Calculated properties

rutile GeO2 (space group P42/mnm), vanadium (V, which isn't a vacancy) on Ge's site, charge -1, spin 1, about D2h symmetry, nucleus: Ge with 6 O at 1.85 to 1.93 Å, 3.42 Å from the atom with the most spin, mean of 4 alike by DD-PBE0 on HSE06 geometries → C_Q(⁷³Ge) 11.2 MHz, spin-up minus spin-down electron count in the atom's Voronoi cell 0.002 electrons